{"formula": "HfTiSi2", "sg": "P21/m", "case": "-0.8% biaxial strain in the (001) plane", "xc": "PBEsol", "longest distance from Ti to its first shell of neighbours [Å]": 2.815, "strain normal to the (001) plane [%]": 0.709}
{"formula": "ZrTi2PdSi4", "sg": "Pm", "case": "uniaxial strain ∥ [010]: -3%", "xc": "PBEsol", "longest distance from Ti to its first shell of neighbours [Å]": 2.891, "mean transverse strain [%]": 1.277}
{"formula": "TiNbVN3", "sg": "Imm2", "case": "+3% biaxial strain parallel to (100)", "xc": "LDA", "longest distance from Ti to its first shell of neighbours [Å]": 2.170, "strain normal to the (100) plane [%]": -1.983}
{"formula": "WTiO4", "sg": "Cmmm", "case": "uniaxial strain ∥ [010]: +1%", "xc": "PBEsol", "longest distance from Ti to its first shell of neighbours [Å]": 2.014, "mean transverse strain [%]": -0.179}
{"formula": "Pb3HfTi2O9", "sg": "Cmmm", "case": "at 8 GPa", "xc": "r2SCAN", "longest distance from Ti to its first shell of neighbours [Å]": 1.986, "change in volume [%]": -3.986}
{"formula": "TiCo2NiSi2", "sg": "Pmc21", "xc": "PBEsol", "longest distance from Ti to its first shell of neighbours [Å]": 2.729}
{"formula": "KLaTi2O6", "sg": "Amm2", "case": "uniaxial strain ∥ [001]: -1%", "xc": "PBE", "longest distance from Ti to its first shell of neighbours [Å]": 2.056, "mean transverse strain [%]": 0.155}
{"formula": "TiSiO4", "sg": "C2", "case": "+1.5% biaxial strain in the (001) plane", "xc": "PBE", "longest distance from Ti to its first shell of neighbours [Å]": 1.826, "strain normal to the (001) plane [%]": -1.580}
{"formula": "titanium dioxide-II", "sg": "Pbcn", "case": "uniaxial strain ∥ [001]: -0.5%", "xc": "PBEsol", "longest distance from Ti to its first shell of neighbours [Å]": 2.089, "mean transverse strain [%]": 0.169}
{"formula": "Hf2ZrTi3N6", "sg": "Cm", "case": "+1% biaxial strain parallel to (001)", "xc": "PBEsol", "longest distance from Ti to its first shell of neighbours [Å]": 2.333, "strain normal to the (001) plane [%]": -0.680}
{"formula": "TiMo2NiGe8", "sg": "Pm", "case": "-3% biaxial strain parallel to (010)", "xc": "PBE", "longest distance from Ti to its first shell of neighbours [Å]": 2.706, "strain normal to the (010) plane [%]": 2.329}
{"formula": "NbWTi2O8", "sg": "Immm", "xc": "r2SCAN", "longest distance from Ti to its first shell of neighbours [Å]": 1.990}
{"formula": "Hf2ZrTiO8", "sg": "P2", "case": "-2% biaxial strain parallel to (001)", "xc": "PBEsol", "longest distance from Ti to its first shell of neighbours [Å]": 2.045, "strain normal to the (001) plane [%]": 2.846}
{"formula": "TiVSi4", "sg": "F222", "case": "external pressure of 1.5 GPa", "xc": "PBE", "longest distance from Ti to its first shell of neighbours [Å]": 2.744, "change in volume [%]": -0.950}
{"formula": "Ba2SrTi3O9", "sg": "Cmmm", "xc": "r2SCAN", "longest distance from Ti to its first shell of neighbours [Å]": 2.006}
{"formula": "Ti2SiGe", "sg": "Pmmm", "xc": "PBEsol", "longest distance from Ti to its first shell of neighbours [Å]": 2.877}